Simulation summary

Rb2NaMoF6 (space group Fm-3m), (100) surface, ending in half a plane of Rb over F | r2SCAN+U | γ_surf: 0.5 J/m²
Ba2HfS4 (space group I4/mmm), (001) surface, ending in S over Ba | r2SCAN+rVV10 | γ_surf: 0.5 J/m²
ZrNi₂P₂ (space group I4/mmm), (103) surface, Ni-terminated, with P beneath | DFT-r2SCAN | γ_surf: 0.9 J/m²
La₅Ge₃ (space group P6₃/mcm), (10-10) surface, Ge-terminated, with La beneath | DFT-r2SCAN | γ_surf: 1.0 J/m²